When an O atom (neighbours Zn at 1.91 Å (which has 4 O), Zn at 1.98 Å (3 O), In at 2.11 Å (6 O)) in amorphous In-Ga-Zn oxide (In:Ga:Zn = 2:2:1) (defect-free, quenched sample 3, 1 eV broadening, energy scale calibrated to ZnO's measured peak) is calculated with r2SCAN with a full core hole (remark: not checked against measurements; a learned potential made the glass), the X-ray absorption cross-section σ at O K-edge peak 1 of 3 is 0.88 Mb, the oxygen K-edge photoabsorption cross section at peak 2 of 3 is 0.74 Mb and the O K-edge NEXAFS cross section at the 3rd of 3 maxima is 0.35 Mb.
We ran rev-vdW-DF2 on CH3NH adsorbed on Si-terminated CoSi2(111) (remark: this method missed its lab check) and found that its ΔE_f (vs. CH4(g), NH3(g), H2(g)) is -0.02 eV.
We ran r2SCAN on an O atom (bonded to 2 In and 2 Zn; 2.68 Å from the defect) at an O vacancy holding two H (charge +2; as one H on metal and a hydroxyl; the missing O was bonded to 3 In; nearest metals In at 2.0 Å, In at 2.3 Å, In at 2.6 Å, In at 2.9 Å and In at 3.3 Å) in amorphous In-Ga-Zn oxide (In:Ga:Zn = 5:1:6) (remark: not checked against measurements; a learned potential made the glass; without the cell's charged background, about 0.2 eV higher per unit of positive charge; with the core hole its sign may differ) and found that its O 1s BE shift (initial state only) vs. mean O BE of the defect-free film is 0.02 eV and its O 1s binding energy shift in the initial-state approximation, relative to the same atom without the defect is 0.24 eV.
When an H atom (of a hydroxyl; nearest O at 0.988 and 1.76 Å; its O has In at 2.25 Å (which has 6 O), In at 2.33 Å (5 O), In at 2.42 Å (6 O)) at interstitial H (charge -1; as a hydroxyl; nearest metals Zn at 2.6 Å, In at 2.8 Å, In at 2.9 Å, In at 3.1 Å and In at 3.1 Å) in amorphous oxide with a metal composition of In:Ga:Zn = 5:1:3 is calculated with r2SCAN (remark: such values missed their lab check, which had only other elements; a learned potential made the glass; metals trap two of the electrons, and in HSE06 such forms are almost never as stable as charge +1; includes a lasting rearrangement of the glass), the ²H C_Q is 0.223 MHz and the asymmetry parameter of the nuclear quadrupole interaction is 0.04.
We ran rev-vdW-DF2 on an adlayer of NH2 on Si-terminated Mo5Si3(110) (1.01 nm² cell) (remark: not checked against measurements) and found that its integral formation energy per adsorbate at 1.0 nm⁻², NH3(g)/H2(g) references is -1.24 eV, its integral formation energy per adsorbate at 4.0 nm⁻², NH3(g)/H2(g) references is -0.99 eV, its integral formation energy per adsorbate at 6.0 nm⁻², NH3(g)/H2(g) references is -0.82 eV, its integral formation energy per adsorbate at 8.0 nm⁻², NH3(g)/H2(g) references is -0.63 eV and its integral formation energy per adsorbate at 14.9 nm⁻², NH3(g)/H2(g) references is -0.03 eV.
When SiF2(ads) on Mo(321) is calculated with RPBE//rev-vdW-DF2 (remark: the same calculation in rev-vdW-DF2 missed its lab check), the energy of adsorption (negative = exothermic) is -2.39 eV and the ΔE_f (vs. HF(g), SiH4(g), H2(g)) is -3.27 eV.
We ran scalar-relativistic PBE0 on an isolated pair of neutral B and In atoms (lowest electronic state found, head-on collision, by centre-of-mass energy) (remark: not checked against measurements) and found that its distance of closest approach r_0 at E = 1 eV is 1.669 Å, its distance of closest approach r_0 at E = 3 eV is 1.559 Å, its distance of closest approach r_0 at E = 10 eV is 1.348 Å, its distance of closest approach r_0 at E = 30 eV is 1.094 Å, its distance of closest approach r_0 at E = 100 eV is 0.820 Å and its distance of closest approach r_0 at E = 300 eV is 0.608 Å.
We ran ωB97M-V//ωB97X-D3(BJ) on the gas-phase dissociative ionization e⁻ + WCp2H2 → WCpH2⁺ + Cp + 2 e⁻ (remark: not checked against measurements) and found that its thermochemical threshold at 0 K is 12.24 eV.
We ran a collision-limit estimate on r2SCAN-D4//PBE0-D3(BJ) on the gas-phase reaction Rh(acac)(chd) → Rh(chd) + acac (acac: acetylacetonato, chd: 1,3-cyclohexadiene) (remark: not checked against measurements; a structure keeps a stray imaginary mode) and found that its upper bound on log10(k∞/s⁻¹) at 200 °C is -28.7, its upper bound on log10(k∞/s⁻¹) at 300 °C is -19.9 and its upper bound on log10(k∞/s⁻¹) at 400 °C is -13.8.
We ran r2SCAN on r2SCAN+rVV10 geometries on a Pca2_1 HfO2 (001) slab in vacuum (6 cation layers) (P along c, adsorption of 1 NH2⁻ on the P+ surface and 1 H⁺ on the P− surface per 26 Å²) (remark: not checked against measurements; rough, as the bare film leaves this phase) and found that its NH3 uptake energy of the bare film, normalised to the number of charge pairs placed on its faces (negative if favourable) is -0.136 eV.
We ran r2SCAN on the 13 O atoms (those within 4 Å of the defect) at an O vacancy (charge 0; the missing O was bonded to 3 In; nearest metals In at 1.8 Å, In at 1.9 Å, In at 2.7 Å, Zn at 3.0 Å and Zn at 3.3 Å) in amorphous indium zinc oxide with an atomic In:Zn ratio of 1:1 (remark: not checked against measurements; a learned potential made the glass) and found that its average initial-state O 1s core-level binding energy shift relative to the same atoms in the defect-free structure is 0.01 eV.
When MoO2I2 + HCl → MoO(OH)ClI2 (addition, gas phase) is calculated with r2SCAN-D4//ωB97X-D3(BJ) (remark: not checked against measurements), the enthalpy of reaction at 298 K is -0.6 kJ/mol.
When CCN* dissociation to C2* + N* on the CoSi(100) surface exposing both Co and Si is calculated with r2SCAN+rVV10//rev-vdW-DF2 (remark: not checked against measurements; the energy of spin polarization is rev-vdW-DF2's; the slab's lower magnetic state isn't used), the ΔE_rxn (species adsorbed separately) is 0.32 eV.
We ran PBEsol + Boltzmann transport with a constant mean free path on C4RuSc3 (C2/m) (r2SCAN-relaxed structure, b < c < a) (remark: not checked against measurements) and found that its transverse orbital magnetoresistance Δρ/ρ at Bλ = 100 T nm (averaged over three axes) is 2.0 %, its transverse orbital magnetoresistance Δρ/ρ at Bλ = 1000 T nm (averaged over three axes) is 58 %, its longitudinal orbital MR (three-axis average, field × mean free path = 100 T nm) is 0.89 % and its longitudinal orbital MR (three-axis average, field × mean free path = 1000 T nm) is 17 %.
When interstitial C inside the layer in free-standing monolayer 1T-PtSe2 is calculated with r2SCAN+rVV10 (remark: the same atoms are lower as another defect; such values missed their lab check), the donor level (+/0) above E_v is 0.34 eV, the donor ionization energy (+/0) is 1.23 eV, the ε(+1/0) vs. vacuum is -5.61 eV, the acceptor ionization energy (0/-) is 1.37 eV, the acceptor level (0/-) below E_c is 0.20 eV and the ε(0/-1) vs. vacuum is -4.58 eV.
When a Si atom (in a molecule with no bond to the surface; bonded to 4 O) of intact adsorbed Si(OEt)4 on a-SiO2 functionalized with OH at 4.1 groups/nm² (surface concentration Γ = 0.69 nm⁻²) is calculated with HSE06 ΔSCF on r2SCAN+rVV10 geometries (remark: not checked against measurements; one small patch, and a learned potential made the glass; the surface is metastable, as it has a lower form), the core-level Si 2p3/2 binding-energy shift (relative to Si bonded to 4 O in gaseous Si(OEt)4) is 0.49 eV.
When the reaction Cl* + H* → HCl(g) (recombinative desorption) with one atom from each of two neighbouring top atoms that aren't dimerised (SiH-Cl and GeH-H) on otherwise H-covered Si(001) with a (2×1) reconstruction (periodic surface cell, 2.36 nm²) is calculated with transition-state theory on ωB97M-V//r2SCAN+rVV10 with a CCSD(T) cluster correction (remark: r2SCAN+rVV10 missed its lab check on barriers; a lower path may exist), the log10 of k in 1/s for the activated step at a temperature of 400 °C is -3.5, the log10 of k in 1/s for the activated step at a temperature of 600 °C is 0.3, the log10 of k in 1/s for the activated step at a temperature of 800 °C is 2.7 and the log10 of k in 1/s for the activated step at a temperature of 1000 °C is 4.3.
When the elementary reaction Ta(CH3O)(NH)* + H* → Ta(NH)* + CH3OH* on ε-TaN(10-11) with N termination is calculated with optB88-vdW//rev-vdW-DF2 (remark: this method puts whole depositions too far uphill), the ΔE_rxn (species adsorbed separately) is 1.98 eV.
When the reaction Mo(cht)(CO)3 → Mo(cht)(CO)2* + CO (Mo(cht)(CO)3 = tricarbonyl(cycloheptatriene)molybdenum) on β-Si3N4(0001) with 6.0 OH and 6.0 NH per nm² (1.50 nm² cell, gas at 10 Pa) is calculated with transition-state theory on rev-vdW-DF2//r2SCAN+rVV10 (remark: this method missed its lab check on sticking probabilities; a higher saddle may lie on the way; the slab has a lower form), the Arrhenius activation energy E_a with the adsorbed state as initial state, T = 250 °C is 1.50 eV, the log10 of the forward rate constant from the adsorbed state (s⁻¹) at 250 °C is -1.9, the log10 of the back-reaction rate constant in s⁻¹ at 250 °C is 8.3 and the base-10 logarithm of the reactive sticking coefficient, 250 °C is -14.8.
When Ti:HfO2 in the non-polar Pbcn phase, 6.25% Ti on cation sites (lattice-matched to the polar phase's (111) plane under +3% biaxial strain, own minimum-energy orientation, cation disorder from a single Hf30Ti2O64 SQS) is calculated with PBEsol (remark: not checked against measurements), the shortest axis of the pseudocubic unit cell is 4.978 Å, the intermediate pseudocubic lattice parameter is 5.174 Å and the largest pseudocubic lattice parameter is 5.564 Å.
When the gas-phase reaction WO → W + O is calculated with r2SCAN-D4//PBE0-D3(BJ) (remark: not checked against measurements; spin-orbit coupling is treated only roughly; a ground state's spin is unsure), the bond dissociation enthalpy at 298 K is 655.5 kJ/mol.
We ran PBE0-D3(BJ)//ωB97X-D3(BJ) on the gas-phase dissociative electron attachment e⁻ + SF5Br → SF4Br + F⁻ (remark: not checked against measurements; a species has a lower, rearranged form) and found that its thermochemical threshold at 0 K is 0.87 eV.
When the reaction O-H* + CoCp2 → O-Co(C5H5)* + CpH (CoCp2 = bis(cyclopentadienyl)cobalt) on amorphous Al2O3 with 7.2 OH per 100 Å² of surface (at a gas pressure of 10 Pa, in a 1.11 nm² simulation cell) is calculated with transition-state theory on rev-vdW-DF2//r2SCAN+rVV10 (remark: this method missed its lab check on sticking probabilities; a spin crossing wasn't calculated; its electronic state is in doubt; one patch of a glass that a learned potential made; the slab has a lower form), the log₁₀ of the net reaction rate per surface site (s⁻¹) at 150 °C, side reactions ignored is -13.1, the log₁₀ of the net reaction rate per surface site (s⁻¹) at 250 °C, side reactions ignored is -9.9, the log₁₀ of the net reaction rate per surface site (s⁻¹) at 350 °C, side reactions ignored is -7.7 and the log₁₀ of the net reaction rate per surface site (s⁻¹) at 450 °C, side reactions ignored is -6.1.
We ran r2SCAN + a Boltzmann size-effect model on D019 Ni3Sn (monocrystalline, zero surface specularity, mean over crystallographic orientations) (remark: not checked against measurements; its bulk resistivity comes from a calculation that missed its lab check) and found that its electrical resistivity as a 5 nm thin film at 295 K is 29.6 μΩ cm, its electrical resistivity as a 10 nm thin film at 295 K is 22.0 μΩ cm, its electrical resistivity as a 20 nm thin film at 295 K is 17.8 μΩ cm and its electrical resistivity as a 50 nm thin film at 295 K is 15.2 μΩ cm.
We ran ωB97M-V//ωB97X-D3(BJ) on the breakup of the free negative ion ZrF4(PH3)⁻ into ZrF3(PH3)⁻ and F fragments (remark: not checked against measurements; a ground state's spin is unsure) and found that its reaction energy for dissociation at 0 K is 6.41 eV.
When anatase-phase TiO2 in which tin replaces 5 of the titanium atoms in 8 formula units (one quasirandom arrangement, vanishing stress tensor, sp. gr. P2) is calculated with DD-PBE0 on r2SCAN+rVV10 geometries (remark: not checked against measurements), the calculated VBM–CBM gap is 4.98 eV.
We ran ωB97X-D3(BJ) on gaseous SiH3(dmp)⁺ (doublet, rearranged, cation of: (3-dimethylaminopropyl)silane) and found that its E_ZPE is 5.448 eV.
When SiCl4-adsorbed slab of hydroxylated β-Ga2O3(010) with 5.8 terminal OH and 5.8 bridging OH per nm² (adsorbed without dissociation, 0.73/nm²) is calculated with r2SCAN+rVV10 (remark: not checked against measurements; at best metastable, as a reacted form is lower in r2SCAN+rVV10; a bond of the surface opens), the adsorption energy, defined as E(adsorbate/surface) − E(surface) − E(free adsorbate) is -1.20 eV.
We ran PBEsol + transition-state theory with r2SCAN vibrations on the point defect Vac_Si in Si3W5 (I4/mcm) (remark: the same calculation in r2SCAN missed its lab check on diffusion in compounds; a lower path may exist) and found that its log10 of the basal-plane defect diffusion coefficient in cm²/s at 300 °C is -49.6.
We ran r2SCAN on a Zn atom (bonded to 4 O; to 5 O without the defect; 2.40 Å from the defect) at an O vacancy (charge 0; the missing O was bonded to 3 In and 1 Zn; nearest metals In at 1.7 Å, In at 2.1 Å, Zn at 2.4 Å, In at 2.7 Å and Zn at 3.1 Å) in amorphous oxide with a metal composition of In:Ga:Zn = 4:2:3 (remark: such values missed their lab check; a learned potential made the glass; it may ionize in a larger cell) and found that its C_Q (e²qQ/h) of ⁶⁷Zn is 37.5 MHz and its asymmetry parameter of the nuclear quadrupole interaction is 0.55.
When gaseous MnF3⁻ (sextet, anion of: manganese trifluoride) is calculated with ωB97X-D3(BJ), the Mn–F distance (center to ligand) is 1.923 Å and the F–Mn–F interatomic angle is 120 degrees.
When the Ne–Ti pair (neutral atoms, isolated) (lowest state found, a positive value means Ti is the positive end of the dipole) is calculated with scalar-relativistic r2SCAN, the electric dipole moment μ(r = 0.4 Å) is 2.87 D, the electric dipole moment μ(r = 0.45 Å) is 0.97 D, the electric dipole moment μ(r = 0.5 Å) is 0.88 D, the electric dipole moment μ(r = 0.6 Å) is 1.17 D, the electric dipole moment μ(r = 0.7 Å) is 0.97 D and the electric dipole moment μ(r = 0.8 Å) is 0.30 D.